Calculated properties

- a free-standing (100) film of 6 cation layers cut from antipolar orthorhombic (Pbca) Hf0.5Zr0.5O2, indexed on a 10.0 × 5.2 × 5.1 Å cell, Hf and Zr in alternate planes, with 1 × (O replaced by NH) on each face per 27 Å² cell: r2SCAN+rVV10 (remark: not checked against measurements) average Bader charge per cation in cation layer 1 from each surface, both sides averaged 2.56 e, average Bader charge per cation in cation layer 2 from each surface, both sides averaged 2.66 e, average Bader charge per cation in cation layer 3 from each surface, both sides averaged 2.67 e